Calculated properties

1. one H₂O added to a-Ga-Zn-O (Ga:Zn = 2:1), either as a molecule or as 2 OH: HSE06 (relaxed in HSE06) (remark: a learned potential made the glass; not checked against measurements, and a related check on crystals missed) standard deviation over sites beside voids of the energy as two hydroxyls less that as the whole molecule 0.37 eV